1. Na5VWSe8 [C2], element: Na, temperature: 600, vacancies: 2: PET-MAD corrected by r2SCAN+rVV10, by classical dynamics log10 of the Na tracer diffusion coefficient (or its upper bound) at 600 K with 2% Na vacancies, from MD with a DFT-corrected potential -4.88 cm²/s, log Na-ion conductivity (or upper bound) at 600 K with 2% Na vacancies -0.02 log₁₀ of S/cm, Arrhenius barrier E_act for Na diffusion at a vacancy fraction of 2% on Na sites, by MD with a DFT-corrected force field 0.12 eV
2. calcium ferrite-type NaScTiO4, element: Na, temperature: 600, vacancies: 2: PET-MAD corrected by r2SCAN, by classical dynamics (remark: an upper limit) log10 of the Na tracer diffusion coefficient (or its upper bound) at 600 K with 2% Na vacancies, from MD with a DFT-corrected potential -7.79 cm²/s, log Na-ion conductivity (or upper bound) at 600 K with 2% Na vacancies -3.21 log₁₀ of S/cm